We ran HSE06 on GePt4Si3Ti4 (P-43m, #215) (remark: doubtful: it includes the strain energy of another functional's geometry) and found that its E_mix (ref. TiPtGe and TiPtSi, both F-43m) is -0.282 meV/atom.

When ordered InP0.8Sb0.2 (I-4m2, #119) is calculated with PET-OMat-S (machine-learned potential), the bulk modulus K is 52 GPa.

When As4GaIn4P (Imm2, #44) (-1.6% [010] uniaxial strain) is calculated with BEEF-vdW (remark: without LO-TO splitting), the maximum zone-center phonon frequency (no LO-TO splitting) is 301 cm-1.

We ran HSE12s on AgLa2Rh2 (P2/m, #10) (under biaxial strain of +2.4% in the (001) plane, other dimensions fixed) and found that its density of states N(E) averaged over approximately E_F ± 0.2 eV is 0.470 states/eV per atom.

We ran r2SCAN on La4N2Te3 (C2/c, #15) (remark: doubtful) and found that its m_h* (harmonic average over directions) is 0.893 mₑ.

We ran PBEsol+SOC on Al2KNaPo3Te (C2, #5) (remark: doubtful: it includes the strain energy of another functional's geometry) and found that its heat of formation is -0.45 eV per atom.

We ran PBEsol on Al3Au2HfIrTi2 (Amm2, #38) and found that its atomic volume is 16.7 Å^3/atom.

When AgBa2TlI6 (R3) (on the lattice of KBa2TlI6) is calculated with PBEsol (remark: without LO-TO splitting), the maximum zone-center phonon frequency (no LO-TO splitting) is 111 cm-1.